Simulation summary

Formula & Symmetry & Theory & Remark & Result \\
\hline
Sr2ScSbO6 & P21/c & DFT-r2SCAN & - & formation energy -2.96 eV/atom \\
K2Na3(CN2)2(N3) & C2/m & DFT-r2SCAN & without LO-TO splitting & highest Γ-point phonon frequency 2163 1/cm \\
KCrSbO₆ & P2₁/m & DFT-r2SCAN & - & formation energy -1.78 eV/atom \\
InGaS$_{3}$ & R3m, #160 & DFT-r2SCAN & - & DOS effective mass of electrons m$_{de}$ 0.20 mₑ; effective electron mass m$_{n}$* in the direction of lowest mass 0.18 mₑ; electron effective mass in the heaviest direction 0.29 mₑ; vertical energy gap from the conduction band edge to the next band up 2.18 eV; hole density-of-states effective mass (r2SCAN) 7.19 mₑ; hole effective mass in the lightest direction 1.17 mₑ \\
PbSn2Cl6 & Pnma & r2SCAN+rVV10 & - & volume 25.9 A^3/atom \\
LuGe$_{2}$Si & Cmcm, #63 & r2SCAN+rVV10 & - & calculated bandgap energy 0.00 eV \\
NaSnP & P63mc & DFT-r2SCAN & - & volume 25.6 A^3/atom \\
NaBe$_{2}$As$_{2}$ & P$\bar{3}$m1, #164 & r2SCAN+rVV10 & - & lowest of the three principal plasma energies 0.41 eV; α$_{sol}$ (flat surface) 51 %; localised surface plasmon Q factor (−ε$_{1}$/ε$_{2}$) for 633 nm light 0.26; R at 633 nm 68 %; visible light transmittance of a film 10 nm thick 69 %; polarised reflectance contrast ΔR at 633 nm 22 points \\